Calculations on the reaction Ru(tmm)(CO)3 → Ru(tmm)(CO)2* + CO* (Ru(tmm)(CO)3 = tricarbonyl(trimethylenemethane)ruthenium) at a full inhibitor layer of N,N-dimethylaniline (bound by PhNMe2 → C8H10N* + ½ H2; 2.2 per nm²) on bare TiN(100) (1.78 nm² cell) with r²SCAN+rVV10 yield a Ru–C distance between the reacting atoms in the transition state of 2.86 angstrom and a C–Ti distance between the reacting atoms in the transition state of 3.48 angstrom.
With r²SCAN+rVV10, we obtain for the reaction Ru(tmm)(CO)3 → Ru(tmm)(CO)2* + CO* (Ru(tmm)(CO)3 = tricarbonyl(trimethylenemethane)ruthenium) at a full inhibitor layer of ethanol (bound by EtOH → C2H5O* + ½ H2; 4.2 per nm²), less one molecule per cell, on bare Pt(111) (1.67 nm² cell) a Ru–C distance between the reacting atoms in the transition state of 2.55 angstrom, a Ru–Pt distance between the reacting atoms in the transition state of 2.66 angstrom and a C–Pt distance between the reacting atoms in the transition state of 2.02 angstrom.
With r²SCAN+rVV10, we obtain for the reaction Ru(tmm)(CO)3 → Ru(tmm)(CO)2* + CO* (Ru(tmm)(CO)3 = tricarbonyl(trimethylenemethane)ruthenium) at a full inhibitor layer of butanethiol (bound by BuSH → C4H9* + S* + ½ H2; 2.7 per nm²) on bare W(110) (1.48 nm² cell) (remark: the inhibitors move aside, over an unknown barrier) a Ru–C distance between the reacting atoms in the transition state of 2.73 angstrom and a C–W distance between the reacting atoms in the transition state of 2.04 angstrom.